First-principles data

We ran r²SCAN on the point defect H$_{\mathrm{i}}^{×}$ in Cd$_4$FeOSe$_4$ in I$\bar{4}$, no. 82 (30-atom supercell, referenced to the pure elements) (remark: doubtful) and found that its formation energy is 0.62 eV.
When Ti2VSe6 in C2/m is calculated with vdW-DF2, the V/N is 24.8 A^3/atom.
We ran MS1 on the (11-20) surface of NaLi2LaP2 in P-3m1 (10.7 Å film) and found that its theoretical VBM–CBM gap is 1.38 eV.
When the point defect Al$_{\mathrm{Sn}}$ (6-fold site) in CuCo$_2$Sn$_2$ in Pmma, no. 51 (dopant: Al, 25%) is calculated with BLYP, the N(E) within ~0.4 eV of E$_F$ is 0.741 states/eV per atom, the degree of spin polarisation around E$_F$ is -9.54 %, the total magnetic moment per cell is 1.027 μ_B and the largest on-site spin moment is 0.328 μ_B.
When a two-dimensional crystal of SnReS$_4$ in Pmma, no. 51 (layer number N = 1) is calculated with r2SCAN+rVV10, the energy of cleavage is 0.87 J/m².
When Sc$_3$CuAl$_2$(101) surface in P4/mmm, no. 123 (6.1 Å slab) is calculated with HSE06 (remark: doubtful: it includes the strain energy of another functional's geometry), the surface energy γ is 1.54 J/m².
When Hf$_5$Ru$_4$Zn in P4/mmm, no. 123 is calculated with r²SCAN, the V/N is 17.0 A^3/atom.
When In$_7$AlP$_4$As$_4$ in Pm, no. 6 is calculated with HSE06, the theoretical widest DOS gap near the Fermi level E$_F$ is 1.026 eV and the theoretical energy gap between occupied and unoccupied states is 1.026 eV.
We ran GGA-PBEsol on Au$_2$In$_2$SnBi in R3m, no. 160 and found that its V/N is 24.9 A^3/atom.
When Hf$_2$TaRu in P4/mmm, no. 123 is calculated with PET-MAD-S 1.6 (machine-learned potential), the V/N is 18.4 A^3/atom.
We ran HSE06 on Rb$_2$PdSe$_2$(100) surface in Immm, no. 71 (3.8 Å slab) and found that its theoretical minimum direct band gap is 0.803 eV.
We ran HSE06 on the (100) surface of Sr2ScO3F in P4/nmm (4.0 Å film) and found that its electron affinity (EA) is 1.14 eV.
When the point defect Va$_{\mathrm{N}}^{×}$ in Zr$_3$InCN in P$\bar{3}$m1, no. 164 (36-atom supercell, referenced to the pure elements) is calculated with BEEF-vdW (remark: doubtful: it includes the strain energy of another functional's geometry), the formation energy is 3.21 eV.
We ran N12 on the point defect Bi$_{\mathrm{Sb}}$ (4-fold site) in Ca$_2$Rh$_4$InSb$_3$ in C222, no. 21 (1/9 substitution) and found that its N(E) within ~0.4 eV of E$_F$ is 0.619 states/eV per atom.
When the point defect Va$_{\mathrm{Au}}^{×}$ in AuAlS$_2$ in R$\bar{3}$m, no. 166 (64-atom supercell, referenced to the pure elements) is calculated with r2SCAN+SOC (remark: doubtful: it includes the strain energy of another functional's geometry), the formation energy is 1.19 eV.
When the point defect Te$_{\mathrm{i}}^{×}$ in ordered HfSe$_{1.25}$Te$_{0.75}$ in Pm, no. 6 (24-atom supercell, referenced to the pure elements) is calculated with HSE06+D3(BJ) (remark: doubtful: it includes the strain energy of another functional's geometry), the formation energy is 2.04 eV.